DFT results

Fe2ZnAl [Cmmm] was studied in r2SCAN, where its maximum integrated spin magnetization within an atomic sphere equals 2.60 Bohr magnetons.

MgMnSb [Pnma] was studied in r2SCAN, where its maximum integrated spin magnetization within an atomic sphere equals 3.82 Bohr magnetons, its average spin splitting within 1 eV below the valence band maximum equals 0.069 eV, its mean spin-splitting energy over the first 1 eV of the unoccupied bands equals 0.054 eV, its largest transport spin polarization equals 15 % and its stabilization energy of the best altermagnetic state over the best competing magnetic state equals 49 meV per magnetic atom.

Within r2SCAN+U, Ca2LaTi2O7 [I4/mmm] is found to have a maximum integrated spin magnetization within an atomic sphere of 0.28 Bohr magnetons.

Ag2CuAuF6 [P-1] was studied in r2SCAN, where its maximum integrated spin magnetization within an atomic sphere equals 0.72 Bohr magnetons.

Sr2MnZrS5 [Cmc21] was studied in r2SCAN, where its maximum integrated spin magnetization within an atomic sphere equals 4.02 Bohr magnetons and its stabilization energy of the best altermagnetic state over the best competing magnetic state equals -55 meV per magnetic atom.

CaLa4Fe [P21/m] was studied in r2SCAN, where its maximum integrated spin magnetization within an atomic sphere equals 2.42 Bohr magnetons.

Within r2SCAN+U, CaNiPtO4 [Imma] is found to have a maximum integrated spin magnetization within an atomic sphere of 1.69 Bohr magnetons and a stabilization energy of the best altermagnetic state over the best competing magnetic state of -6.2 meV per magnetic atom.

CoV4S8 [P63/mmc] was studied in r2SCAN, where its maximum integrated spin magnetization within an atomic sphere equals 2.13 Bohr magnetons and its stabilization energy of the best altermagnetic state over the best competing magnetic state equals -1.0 meV per magnetic atom.

LaYMn4Ge4 [P4/mmm] was studied in r2SCAN, where its maximum integrated spin magnetization within an atomic sphere equals 3.61 Bohr magnetons and its stabilization energy of the best altermagnetic state over the best competing magnetic state equals -28 meV per magnetic atom.

Within r2SCAN, Fe2IrPt5 [Pbam] is found to have a maximum integrated spin magnetization within an atomic sphere of 3.56 Bohr magnetons and a stabilization energy of the best altermagnetic state over the best competing magnetic state of -52 meV per magnetic atom.

Within r2SCAN+U, K4PbNp3O12 [Im-3m] is found to have a maximum integrated spin magnetization within an atomic sphere of 0.97 Bohr magnetons.

PbTcCl6 [C2/m] was studied in r2SCAN+rVV10, where its maximum integrated spin magnetization within an atomic sphere equals 2.00 Bohr magnetons.

Within r2SCAN, Sc5Co2Ir [I4/mcm] is found to have a maximum integrated spin magnetization within an atomic sphere of 0.81 Bohr magnetons.

KTl2Cu2F7 [I4/mmm] was studied in r2SCAN+U, where its maximum integrated spin magnetization within an atomic sphere equals 0.79 Bohr magnetons.

Within r2SCAN+U, wurtzite manganese(II) oxide is found to have a maximum integrated spin magnetization within an atomic sphere of 4.01 Bohr magnetons and a stabilization energy of the best altermagnetic state over the best competing magnetic state of -46 meV per magnetic atom. Experiment gives MnO (rock-salt, Fm-3m) an ordered moment of 4.7 μB (for Mn).

Within r2SCAN, GeIrO4 [Cmmm] is found to have a maximum integrated spin magnetization within an atomic sphere of 0.36 Bohr magnetons.

Within r2SCAN+rVV10, Ba2PuS6 [P4_2/nmc] is found to have a maximum integrated spin magnetization within an atomic sphere of 3.98 Bohr magnetons.

CsTlNpTe3 [P21/m] was studied in r2SCAN+rVV10, where its maximum integrated spin magnetization within an atomic sphere equals 3.60 Bohr magnetons.

Within r2SCAN, Ca3CuIrO6 [C2/c] is found to have a maximum integrated spin magnetization within an atomic sphere of 0.60 Bohr magnetons, an average spin splitting within 1 eV below the valence band maximum of 0.028 eV, a mean spin-splitting energy over the first 1 eV of the unoccupied bands of 0.017 eV and a stabilization energy of the best altermagnetic state over the best competing magnetic state of 0.7 meV per magnetic atom.

In3V2F9 [R-3c] was studied in r2SCAN+U, where its maximum integrated spin magnetization within an atomic sphere equals 1.50 Bohr magnetons, its average spin splitting within 1 eV below the valence band maximum equals 0.005 eV, its mean spin-splitting energy over the first 1 eV of the unoccupied bands equals 0.00 eV and its stabilization energy of the best altermagnetic state over the best competing magnetic state equals 0.0 meV per magnetic atom.

CaFeP4O12 [C2/c] was studied in r2SCAN+U, where its maximum integrated spin magnetization within an atomic sphere equals 3.47 Bohr magnetons, its average spin splitting within 1 eV below the valence band maximum equals 0.002 eV, its mean spin-splitting energy over the first 1 eV of the unoccupied bands equals 0.010 eV and its stabilization energy of the best altermagnetic state over the best competing magnetic state equals 0.0 meV per magnetic atom.

vanadium(III) sulfide [P-1] was studied in r2SCAN, where its maximum integrated spin magnetization within an atomic sphere equals 1.74 Bohr magnetons.

LaNiB3O7 [Cmme] was studied in r2SCAN+U, where its maximum integrated spin magnetization within an atomic sphere equals 1.68 Bohr magnetons, its average spin splitting within 1 eV below the valence band maximum equals 0.015 eV, its mean spin-splitting energy over the first 1 eV of the unoccupied bands equals 0.006 eV and its stabilization energy of the best altermagnetic state over the best competing magnetic state equals 0.1 meV per magnetic atom.

Within r2SCAN, YMn2Al2C [P4/mmm] is found to have a maximum integrated spin magnetization within an atomic sphere of 2.60 Bohr magnetons and a stabilization energy of the best altermagnetic state over the best competing magnetic state of -146 meV per magnetic atom.

KMoOCl4 [P2_1/c] was studied in r2SCAN+U+rVV10, where its maximum integrated spin magnetization within an atomic sphere equals 0.40 Bohr magnetons and its stabilization energy of the best altermagnetic state over the best competing magnetic state equals -0.2 meV per magnetic atom.

Y2VIr4Ge3 [P-4m2] was studied in r2SCAN, where its maximum integrated spin magnetization within an atomic sphere equals 1.05 Bohr magnetons.

NbFeRhGa [F-43m] was studied in r2SCAN, where its maximum integrated spin magnetization within an atomic sphere equals 2.21 Bohr magnetons.

Within r2SCAN, CaFe2In9 [P6/mmm] is found to have a maximum integrated spin magnetization within an atomic sphere of 2.33 Bohr magnetons.

Within r2SCAN+U, alpha-MnMoO4-type chromium vanadate is found to have a maximum integrated spin magnetization within an atomic sphere of 2.34 Bohr magnetons. When CrVO4 (Cmcm) is measured, the ordered moment is 2.1 μB (for Cr, 4.2 K).

Within r2SCAN+U, Sr2Co(BO3)2 [C2/m] is found to have a maximum integrated spin magnetization within an atomic sphere of 2.63 Bohr magnetons.

Within r2SCAN, Hf6Fe5Ni [Immm] is found to have a maximum integrated spin magnetization within an atomic sphere of 1.26 Bohr magnetons.

Within r2SCAN+U, NiAlCrO4 [P4_122] is found to have a maximum integrated spin magnetization within an atomic sphere of 2.43 Bohr magnetons and a stabilization energy of the best altermagnetic state over the best competing magnetic state of -2.9 meV per magnetic atom.